DFT results

With PBE, we obtain for Hg₂SbBr (P3m1, trigonal) an electronic density of states near the Fermi level (within about 0.2 eV) of 0.345 states/eV per atom and a mean carrier speed at the Fermi energy of 6.704 10⁵ m/s.